First-principles data

Crystal  Space group  System  Theory  Remark  Formation energy E_f [eV]
intermetallic La3YGa4  P4/mmm  neutral yttrium vacancy, 32-atom cell, from the pure elements  vdW-DF2  doubtful: it includes the strain energy of another functional's geometry  1.8
hafnium zirconium tin oxide HfZrSn2O8  Pm  neutral oxygen vacancy (next to 2 Sn and 1 Zr), 24-atom cell, from the pure elements  r²SCAN  -  4.2